DFT results

1. HfZrO4 (Pc, monoclinic), C substitutional on O neighboring a La substitutional on Zr, ordered alloy: PBE0 (1+/0) CTL above the VBM 3.57 eV, (0/1-) CTL above the VBM 3.65 eV, (1-/3-) CTL above the VBM 4.14 eV